Computed values

Q: What does r2SCAN with the gap of HSE06, with independent particles give for tetragonal Zr2Ca3O7 (I4/mmm, tetragonal)?
A: The film's extinction coefficient k at 193 nm is 0.49 and the film's refractive index n at 193 nm is 2.77.

Q: What does r2SCAN with the gap of HSE06, with independent particles give for tetragonal AlGaZnS4 (I-4, tetragonal)?
A: The film's extinction coefficient k at 193 nm is 1.42 and the film's refractive index n at 193 nm is 3.06.